Q: What does r2SCAN+rVV10 give for a free-standing (111) slab of polar orthorhombic (Pca21) Hf$_{0.5}$Zr$_{0.5}$O$_{2}$ with 4 cation layers (polar axis: c, ordering: alternate Hf/Zr planes, supercell: 1×2, O²⁻ transferred from negative to positive face: 1 per 91 Å²) (remark: not checked against measurements)?
A: The average M–O_2c bond length on the positive polar face is 2.01 Å, the average Bader charge of 2-fold coordinated O on the positive polar surface is -1.27 e, the average M–O_3c bond length on the positive polar face is 2.15 Å, the average Bader charge of 3-fold coordinated O on the positive polar surface is -1.33 e, the average M–O_4c bond length on the positive polar face is 2.21 Å and the average Bader charge of 4-fold coordinated O on the positive polar surface is -1.35 e.